crystal; space group; system; method; remark; surface energy [J/m2]
AgZnGaS3; Cm; (010) surface, 3.8 Å film; PBEsol; -; 0.35
(001)-oriented monoclinic GdNbO4 surface; P2/c; 10.6 Å film; HSE06; doubtful: it includes the strain energy of another functional's geometry; 0.88
(010)-oriented orthorhombic Ca2VO4 surface; Pbam; 9.2 Å film; PBEsol; -; 1.30
(010)-oriented monoclinic La2YIn3Te6 surface; C2/m; 13.3 Å film; LDA; doubtful: it includes the strain energy of another functional's geometry; 0.58
(110)-oriented tetragonal MnNiN2 surface; I-42d; 7.5 Å film; HSE06; doubtful: it includes the strain energy of another functional's geometry; 1.13
CuSe2; P63/mmc; (11-20) surface, 9.5 Å film; r2SCAN; -; 0.36
Bi2Sb2Te3; R-3m; (11-20) surface, 10.9 Å film; rSCAN; doubtful: it includes the strain energy of another functional's geometry; 0.39
Pt2AuCu; P63/mmc; (11-20) surface, 6.9 Å film; HSEsol; doubtful: it includes the strain energy of another functional's geometry; 1.89
(110)-oriented cubic BaB6 surface; Pm-3m; 12.0 Å film; vdW-DF3-opt1; doubtful: it includes the strain energy of another functional's geometry; 2.90
(010)-oriented orthorhombic ZrTi2GeO8 surface; Cmm2; 9.9 Å film; PBEsol; -; 0.93
HgGaSbTe; R3m; (11-20) surface, 6.6 Å film; PBEsol; -; 0.34
(100)-oriented orthorhombic BiSb3Te6 surface; Imm2; 4.3 Å film; r2SCAN+SOC; doubtful: it includes the strain energy of another functional's geometry; 0.13